{"formula": "clean Ru(0001)", "case": "surface Ru atom (bonded to 9 Ru, and to Cl of the adsorbate; level with the adsorbate-free surface's top heavy atom; one of 8 alike) beside the adsorbed product of the step TiCl2* → TiCl* + Cl* (earlier: TiCl4 dissociates at its bond to Cl, then the fragment gives Cl to the face), at a coverage of 0.99/nm²", "xc": "r²SCAN ΔSCF on r²SCAN+rVV10 geometries", "remark": "its lab check passed, but had no case like this; the product may have lower forms", "EB(Ru 3d5/2) (EF = 0, calibrated to one experimental line) [eV]": 279.75, "EB(Ru 3d5/2) − EB(substrate Ru 3d5/2) [eV]": -0.25, "initial-state term of ΔEB(Ru 3d5/2) relative to the substrate line [eV]": -0.21, "Ru 3d5/2 final-state shift vs. the substrate line [eV]": -0.04}